First-principles data

We ran MS2 on Cd2Hg2SeSTe2 (Pm) (remark: doubtful: it includes the strain energy of another functional's geometry) and found that its energy of mixing ΔE_mix (reference states: CdHgSeTe and CdHgSTe, both in space group Pm) is 5.948 meV per atom.
We ran PBEsol on Al5NP3As (#160) and found that its C44 is 37.46 GPa, its Poisson's ratio (Voigt–Reuss–Hill average) is 0.321, its theoretical Vickers hardness (Hv, empirical model) is 5.584 GPa, its longitudinal acoustic velocity (polycrystalline average) is 7.076 km s⁻¹, its vt (polycrystal) is 3.632 km s⁻¹ and its elastic Debye temperature θD is 455.8 K.
When CsScGeBr6 (P312) is calculated with r²SCAN, the a-axis lattice constant is 7.073 Å, the unit-cell parameter c is 8.181 Å, the density is 3.419 g cm⁻³, the average nearest-neighbor distance is 2.784 Å, the shortest Br–X distance (X in the first shell) is 2.661 Å and the distance from Br to its farthest first-shell neighbor is 2.798 Å.
We ran HSE06 on YInSc2Al2N6 (#8) (+1.5% shear strain between [001] and [010]) and found that its calculated Eg is 2.18 eV.